Computed values

## In3Ga2As5 (Imm2)
r²SCANh results
calculated VBM–CBM gap: 0.73 eV

## Sr2Mg3O5 (Immm)
hybrid DFT (HSE06) results
electron effective mass: 0.46 m_0

## Mg3ZnSe4 (R-3m)
DFT (PBEsol) results
density ρ: 4.769 g/cc
mean distance to the closest neighbouring atom: 2.692 angstrom
unit cell dimension a: 3.824 angstrom
cell length c: 37.47 angstrom
average nearest-neighbor distance at the 6-coordinate Se site: 2.704 angstrom

## IrRhSn₄ (P4/mmm, No. 123)
hybrid DFT (HSE06) results
calculated VBM–CBM gap: 0.00 eV